Simulation summary

beta-KrF2 by B1WC → theoretical VBM–CBM gap 4.94 eV
NiFeZr4Sb2 (space group No. 6) by DFT-LDA (remark: doubtful: it includes the strain energy of another functional's geometry) → formation energy per atom -0.54 eV/atom
ordered WS0.75Se1.25 (space group No. 6), (001) biaxial strain, ε = +1.6% by rev-vdW-DF2 → theoretical direct band gap 1.275 eV
SnLa4AsTe2 (space group No. 10) by GGA-PBEsol → volume 32.1 Å³ per atom